Calculations on a Ga_Al-Zr_Al pair in α-alumina in R-3c (charge 0, spin 1/2, about C1 symmetry, nucleus: O with 3 Al at 1.80 to 1.96 Å and 1 Zr at 2.07 Å, 2.07 Å from the atom with the most spin) with r2SCAN on HSE06 geometries (remark: this charge is never the stable one; in a test radical the isotropic part was over 25% off the all-electron value) yield a ¹⁷O Fermi contact term of -5.97 MHz and an anisotropic ¹⁷O hyperfine coupling constant b (A∥ = a + 2b) of -6.27 MHz.
With harmonic transition-state theory on optB88-vdW//rev-vdW-DF2, we obtain for decomposition of adsorbed RuCl2(CO) to adsorbed RuCl2 and adsorbed CO on Al/Ru-terminated RuAl(110) (remark: the same calculation in rev-vdW-DF2 missed its lab check on barriers; the saddle has no imaginary mode on a rigid slab; the saddle is mainly another motion than the bond's breaking) a log10 of the forward rate constant in s⁻¹ at 200 °C of 9.2, a log10 of the forward rate constant in s⁻¹ at 300 °C of 9.8, a log10 of the forward rate constant in s⁻¹ at 400 °C of 10.3 and a log10 kb (s⁻¹ per site, unit coverages) at 300 °C of 6.6.
With PBEsol on r2SCAN geometries, we obtain for interstitial Re in Mo3Si in Pm-3n (remark: not checked against measurements; it pushes an atom of Si off its site) a Re defect formation energy (reference: elemental bulk Re) of 7.30 eV.
Calculations on the band of the Ga-O stretch of OH bonded to Ga (mixed with the rock of CH3 bonded to Ga; the higher in wavenumber of 2 such; one mode per cell) at the reacting site before the step O-GaMe2* + H2O → O-GaMe(OH)* + CH4 (earlier: GaMe3 binds at O-H and loses Me as CH4) on amorphous InGaZnO4 surface with 6.9 OH groups per nm² (1.2 nm² cell) with DFT-PBEsol (remark: one small patch, and a learned potential made the glass) yield an average length of the bonds undergoing the stretching vibration of 1.782 Å.
Calculations on a surface Ge atom (bonded to H and 2 Ge, and to C of the adsorbate; 0.1 Å above the adsorbate-free surface's top heavy atom) beside reacted C2H2 (inserted into a surface Ge-Si bond) on Si0.5Ge0.5(100)-(2×1), with one H on each dimer atom (coverage 0.82 per nm²) with r2SCAN on r2SCAN+rVV10 geometries (remark: one random arrangement of the alloy; other products may be lower) yield a Bader atomic charge q(Ge) in the electronic ground state of 0.68 e and a net Bader charge of the core-ionized germanium atom, core-hole charge included of 0.47 e.
With rev-vdW-DF2 on r2SCAN+rVV10 geometries, we obtain for one N2 molecule in amorphous HfAl2O5 (at one cell's lowest site, centred 0.98 Å from the nearest atom of the undisturbed glass, closest contact N to Hf 2.36 Å) (remark: not checked against measurements; a learned potential made the glass; bonds of the glass change; for the intact gas, which may also react with the glass) an insertion energy (from the gas phase, negative when bound) of 0.89 eV.
With r2SCAN-D4//ωB97X-D3(BJ), we obtain for the gas-phase ligand exchange GeH3CH2CH3 + Zn(C2H5)2 → GeH2(CH2CH3)2 + ZnH(C2H5) (remark: not checked against measurements) an enthalpy of reaction at 298 K of -11.3 kJ mol⁻¹.
With DD-PBE0 on HSE06 geometries, we obtain for a Cu_Zn-Li_Zn pair in zincite (zinc oxide) (charge 0, spin 1, about Cs symmetry, nucleus: O with 1 Cu at 1.90 Å and 3 Zn at 2.02 to 2.04 Å, 1.9 Å from the atom with the most spin, mean of 2 alike) a ¹⁷O Fermi contact term of -23.6 MHz, an anisotropic ¹⁷O hyperfine coupling constant b (A∥ = a + 2b) of -18.4 MHz, a ¹⁷O CQ of -4.56 MHz and a Voronoi spin population of the atom of 0.239 electrons.
Calculations on the reaction O-SiHMe2* + H2O → O-SiMe2(OH)* + H2 (co-reactant's ligand exchange; following O-H* + SiH2Me2 → O-SiHMe2* + H2; the grafted Si is bonded to one O of the surface) on OH-terminated α-cristobalite SiO2(101) with 4.9 OH nm⁻² as single silanols (1.63 nm² cell) with transition-state theory on r2SCAN+rVV10 (remark: this method missed its lab check on barriers) yield a log10 of the reaction rate per free site (s⁻¹) from the gas phase at 1 Torr and 100 °C of -9.0, a log10 of the reaction rate per free site (s⁻¹) from the gas phase at 1 Torr and 200 °C of -7.1, a log10 of the reaction rate per free site (s⁻¹) from the gas phase at 1 Torr and 300 °C of -5.9, a log10 of the reaction rate per free site (s⁻¹) from the gas phase at 1 Torr and 400 °C of -5.1, a log10(k/s⁻¹) from the adsorbed state at 100 °C of -7.6 and a log10(k/s⁻¹) from the adsorbed state at 200 °C of -3.9.
With DFT (LDA), we obtain for polar orthorhombic (Pca21) Hf0.5Zr0.5O2 with Si on 3.12% of the cation sites and Ce on 3.12% of the cation sites (stress-free, one quasi-random Hf15Zr15SiCeO64 cell, uniform polarization reversal with the polar and spacer layers swapping roles) (remark: not checked against measurements) a relative energy of the reversed state (initial state = 0, dopants not redistributed) of 5.7 meV per formula unit and a half of the polarisation reversal 2P_s along the c-axis of 51.8 μC/cm².
Calculations on Ni occupying W sites at the coincidence-lattice interface of tetragonal WSi2(110) against Ti-terminated TiN(111) (one solute atom per 0.71 nm², matched at 4:9 surface cells, rotated by 0.2°, TiN strained by 1.2% and 0.4%) with DFT (r2SCAN) (remark: this method missed its lab check; an idealized interface, with no sites tried inside the TiN; the conductor would break within itself first) yield an effect of solute on work of separation, per solute atom, Rice-Wang (positive = cohesion-enhancing, negative = embrittling), WSi2-side fracture surface carrying the solute of -0.66 eV and a ΔW_sep (solute on the WSi2 fracture surface) of -0.15 J/m2.
Calculations on AlN(0001) with 75% of the surface Al atoms terminated by OH and 25% by H2O, after adsorption of 2.0 HCl/nm² (1.00 nm² cell) with r2SCAN+rVV10 (remark: a rebuilt layer, which a real surface needn't reach; the polar slab has an unscreened field; the starting surface has a lower form) yield a no. of broken back bonds (whole cell) of 9.
With DD-PBE0 on HSE06 geometries, we obtain for an As_N-Li_Ga pair in α-gallium nitride (charge +1, spin 1/2, about C1 symmetry, nucleus: N with 3 Ga at 1.89 to 1.91 Å and 1 Li at 1.93 Å, 2.84 Å from the atom with the most spin) (remark: a lower, rearranged state exists) an a_iso(¹⁴N) of 15.3 MHz, a ¹⁴N dipolar HFCC A_dip (A∥ = A_iso + 2A_dip) of 4.96 MHz, a ¹⁴N nuclear quadrupole coupling constant of -1.41 MHz and a Voronoi spin population of the atom of 0.098 electrons.
With PBEsol on rescaled r2SCAN geometries, we obtain for the C-O pair (interstitial C and interstitial O) in Mo in Im-3m (108-site supercell, 3.79 Å apart, sharing 1 host neighbour, C beside 6 Mo, O beside 5 Mo) (remark: not checked against measurements; the interaction reaches far, so further shells and periodic images may matter) an E_bind (> 0 attractive, < 0 repulsive) of 0.478 eV.
With RPBE, we obtain for CO on Co(0001) with every fcc hollow filled by H (coverage 1.19 per nm², intact) a minimum C-Co distance between adsorbate C and surface Co of 1.99 Å.
Calculations on ruthenium (Ru) in Fm-3m (under a constant hydrostatic tension of 2 GPa, in shear on (111) along [11-2], other stresses relaxed, stress and strain counted from the hydrostatic state) with DFT-PBEsol yield a Cauchy shear stress at 1.4% shear strain of 2.11 GPa, a Cauchy shear stress at 3.5% shear strain of 5.24 GPa and a Cauchy shear stress at 7% shear strain of 10.7 GPa.
Calculations on a near-interface V_O in the nitrided-SiO2-on-Si(001) system (2.7 Å into the amorphous SiO2 from interface 1, at a site bonded to 2 Si) with hybrid DFT (HSE06) (remark: one site in one model; one charge is only metastable; this method missed its lab check) yield a Fermi energy relative to the Si VBM at which charge states +2 and +1 are equally stable of -1.21 eV, an EC − Et (+2/+1, Si) of 2.34 eV, an Et − Ev (+2/+1), a-SiO2 of 2.59 eV, a (+2/+1) charge transition level below the CBM of amorphous SiO2 of 4.89 eV, a Fermi energy relative to the Si VBM at which charge states +2 and 0 are equally stable of -1.40 eV and an EC − Et (+2/0, Si) of 2.53 eV.
With optB88-vdW//rev-vdW-DF2, we obtain for the reaction Ni(C2H5)Cl* → Ni(C2H4)Cl* + H* on Al-terminated NiAl(100) (remark: this method puts whole depositions too far uphill) an energy change of the surface reaction, each species adsorbed on its own of -0.37 eV.
Calculations on F_O in amorphous In-Zn oxide (In:Zn = 1:2) (at an O site originally bonded to Zn at 1.95 Å, In at 2.15 Å, In at 2.23 Å, Zn at 2.46 Å, In at 2.48 Å) with DD-PBE0 (remark: a learned potential made the glass; not checked against measurements; one site in one model) yield a Fermi level, counted upwards from the conduction band minimum, at which the ion takes two electrons and parts into a neutral O vacancy and a distant ion (charge +1) of 0.94 eV.
Calculations on the gas-phase ligand exchange Ru(Me-amd)2(CO)2 + BCl3 → Ru(Me-amd)Cl(CO)2 + BCl2N(C(CH3)(NCH3))(CH3) (Me-amd: N,N'-dimethylacetamidinate) with PBE0-D3(BJ)//ωB97X-D3(BJ) (ωB97X-V for some structures) (remark: not checked against measurements) yield an enthalpy of reaction at 298 K of -34.8 kJ mol⁻¹.
With PBE0-D3(BJ)/SMD//B3LYP-D4, we obtain for the aqueous oxidation of the Si-Ge bond of SiF3-Ge(GeH3)3 (a cluster model of SiGe) by peracetic acid (3 further explicit waters, etchant at 1 mol/L, multistep oxidation) (remark: this method missed its lab check; the change with temperature is unreliable; ωB97M-V's barriers for Ge and SiGe are far above those from measured etch rates) a log10 of the Eyring rate constant per bond (s⁻¹) at 80 °C and 1 M etchant of 2.8.
With DFT (r2SCAN), we obtain for an O atom (bonded to 3 Ga; 3.06 Å from the defect) at an O vacancy (charge 0; the missing O was bonded to 3 Ga; nearest metals Ga at 1.5 Å, Ga at 1.6 Å, Ga at 2.1 Å, Ga at 3.2 Å and Ga at 3.4 Å) in amorphous-phase Ga2O3 (remark: such values missed their lab check; a learned potential made the glass) a C_Q(¹⁷O) of 5.91 MHz and an asymmetry ηQ of the quadrupole coupling tensor of 0.36.
Calculations on the third transition state in the aqueous cleavage of the Si-O bond of Si(CH3)2(OH)-OH (a cluster model of a low-k organosilicate) by water (3 further explicit waters, in pure water, associative path; at this point: H transfer) with B3LYP-D4/C-PCM yield a r(Si–O_leaving) of 1.830 Å and a magnitude of the imaginary wavenumber of 547 cm^-1.
With DFT (r2SCAN), we obtain for diffusion of Th along the Σ11 (113)[1-10] symmetric tilt GB in fcc Ir (remark: this method missed its lab check) a segregation energy referenced to the solute's lowest-energy site in bulk Ir (negative values favor segregation) of -2.93 eV.